Simulation summary

TASK run on Si vacancy near the interface of SiO₂ on the (112̄0) face of 4H-SiC, 4H-SiC side of interface 1, depth 2.3 Å, site with 4 C neighbors (remark: one site in one model; the defect moves or rebonds away from this site; a broken-symmetry spin state; the same calculation in HSE06 missed its lab check) finished: effective U for charge state -1 = -0.84 eV
optB88-vdW//rev-vdW-DF2 run on reaction Ir(EtCp)(CO)2* + O* → Ir(CO)2* + cyclo[C(CH2CH3)(O)CHCHCHCH]* on Ir(111) precovered with 7.4 O per nm², simulation cell of 1.61 nm² in the surface plane (remark: the same calculation in rev-vdW-DF2 missed its lab check on clean surfaces' barriers; the barrier may be too low, as DFT didn't follow the whole path; DFT didn't follow the whole path) finished: activation barrier from reactants adsorbed at infinite separation = 1.61 eV
r2SCAN run on hexagonal Ti₂AlN (space group #194), MAX phase, tensile loading along [0001] under uniaxial-stress conditions finished: initial modulus of elasticity = 270 GPa
DD-RSH-CAM run on tetragonal ZrSiO₄ (space group #141), point defect Au_Zr finished: photoluminescence linewidth at 300 K for recombination of a conduction-band electron with the defect in charge state -1 = 0.83 eV
HSE06 on r2SCAN geometries run on glassy InGaZnO₄, Ga atom (neighbours O at 1.81, 1.86 and 1.88 Å; nearest metal Zn at 2.68 Å; 1.88 Å from the defect) with the most spin in its sphere at an O vacancy holding one H (charge 0; as H on metal; the missing O was bonded to 1 In, 1 Ga and 1 Zn; nearest metals Ga at 1.9 Å, Zn at 1.9 Å, In at 2.5 Å, Ga at 2.6 Å and In at 2.9 Å) (remark: a learned potential made the glass; it may ionize in a larger cell; this form is never the stable one in HSE06) finished: s-orbital spin population in the atom's PAW sphere = 0.108 electrons, α minus β p-electron population in the atom's PAW sphere = 0.124 electrons, local d spin magnetization in the PAW sphere = 0.010 electrons
r2SCAN+rVV10 run on initially bare ZrN(100), after replacing 2.4 N per nm² by 3 F each, removal of one surface atom as ZrF(g), 0.84 nm² cell (remark: not checked against measurements; an upper bound) finished: ΔE_removal at the most favorable site found, with any ligands drawn from the surface = 8.13 eV
HISS run on dangling bond of N3≡Ga• type near the SiO₂ interface with both polar faces of Al₀.₂₅Ga₀.₇₅N, 0.6 Å into the Al0.25Ga0.75N from interface 1, the metal face, (0001), of Al0.25Ga0.75N against SiO2, total charge 0, reaction: among the atoms of Ga-H + HF, a step that breaks Ga-H and F-H and forms Al-F and H-H (remark: one path at one site in one model; a more direct path may be much lower; an end point may not be fully relaxed; not checked against measurements) finished: barrier height for the reverse reaction = 0.58 eV
r2SCAN with a full core hole run on amorphous gallium-zinc oxide (1:1 Ga:Zn), O atom (neighbours Ga at 1.91 Å (which has 5 O), Zn at 1.96 Å (4 O), Zn at 1.97 Å (4 O), Zn at 2.29 Å (4 O)), sample 3, generated by quenching, no defect introduced, smeared by 1 eV, energy axis anchored to the peak position measured for ZnO (remark: such values missed their lab check; a learned potential made the glass) finished: leading-edge position of the O K-edge XAS at σ_abs = 0.25 Mb = 532.33 eV, center of mass of the O K-edge XAS spectrum between 528 and 548 eV = 538.52 eV, photon energy of the 1st of 2 absorption maxima at the oxygen K edge = 534.6 eV, O K-edge photoabsorption peak location (no. 2 of 2) = 547.2 eV
RPBE run on adsorbed In 3-mer on O-modified W(110) (2×1 adlayer, θ = 1/2, threefold-coordinated sites), best structure from the search, no reaction with the substrate (remark: the same calculation in r2SCAN+rVV10 missed its lab check) finished: per-atom dissociation energy of the supported cluster into isolated adatoms = -0.01 eV, E_(N−1) + E1 − EN (adsorbed clusters and isolated adatom) = -0.03 eV, binding energy per atom relative to free atoms (positive = bound) = 2.07 eV
HSE06 run on O vacancy near the interface of HfO2/SiO2 on Si(001) (model 2), located 3.1 Å into the amorphous HfO₂ film from interface 3, the second SiO₂/HfO₂ interface, bonded to 3 Hf atoms (remark: one site in one model; a nearby site is lower; a lower state of another sort isn't counted; includes a wider rearrangement of the stack; not converged with the cell's size; a lower structure may be missing; this method missed its lab check) finished: energy of the +2/+1 charge transition level above the valence-band maximum of silicon = 0.66 eV, E_CBM(Si) − ε(+2/+1) = 0.46 eV, Et − Ev (+2/+1), a-HfO₂ = 3.63 eV, E_CBM(a-HfO₂) − ε(+2/+1) = 1.92 eV, Et − Ev (+2/+1), a-SiO₂ = 4.25 eV, E_CBM(a-SiO₂) − ε(+2/+1) = 3.22 eV
r2SCAN+rVV10 run on ZnSnO₃ with an amorphous structure, reaction Zn-O + NH3 → Zn-NH2 + H-O of one molecule with one Zn-O bond, at a representative 1.91 Å Zn–O bond, with the attacked Zn coordinated by 4 O, and the leaving O by 2 Zn and 1 Sn at 103° and 117° to that bond (remark: this method missed its lab check on reaction energies; a learned potential made the glass; other bonds change too; the search is unsure in glasses with a metal; includes a lasting rearrangement of the glass) finished: Gibbs free energy of reaction at 25 °C with each gas at 1 bar = 1.65 eV, Gibbs free energy of reaction at 400 °C with each gas at 1 bar = 2.32 eV, Gibbs free energy of reaction at 900 °C with each gas at 1 bar = 3.17 eV
harmonic transition-state theory on rev-vdW-DF2 run on the reaction CoH(PF3)3* → CoH(PF3)2* + PF3* on Co(0001) (remark: this method missed its lab check on barriers) finished: base-10 logarithm of the forward reaction rate constant in s⁻¹ at 200 °C = 7.5, base-10 logarithm of the forward reaction rate constant in s⁻¹ at 300 °C = 8.4, base-10 logarithm of the forward reaction rate constant in s⁻¹ at 400 °C = 9.0, log10(k_rev/s⁻¹) at 300 °C, per site at unit coverages = 7.0